KLiTa2O6 [#225] by HSE06 hybrid DFT (remark: doubtful: it includes the strain energy of another functional's geometry) => energy of mixing from KTaO3 and LiTaO3 in the Pm-3m structure 4.154 meV/atom